r2SCAN+rVV10 gives Sb_Se (site 7 of 7) in a sheet of ordered SnS₀.₂₅Se₁.₇₅ (1 out of 21) a calculated widest gap near the Fermi level of 0.419 eV and a calculated gap between filled and empty levels of 0.000 eV.

DFT (r2SCAN) gives Fe_W in WSi₂O₆ (C2/c, #15) (1 out of 4) a calculated widest gap near the Fermi level of 0.872 eV and a calculated gap between filled and empty levels of 0.056 eV.

DFT (PBEsol) gives Fe_Zn in wurtzite zinc monoselenide (P6₃mc, #186) (doped with 5.56% iron) a calculated widest gap near the Fermi level of 0.618 eV and a calculated gap between filled and empty levels of 0.000 eV. As measured, undoped ZnSe (wurtzite, P63mc) has a band gap of 2.83 eV (300 K, direct).

DFT (LDA) gives ordered Ga₀.₃₇₅Al₀.₆₂₅P (Amm2, #38) a calculated widest gap near the Fermi level of 1.490 eV and a calculated gap between filled and empty levels of 1.490 eV.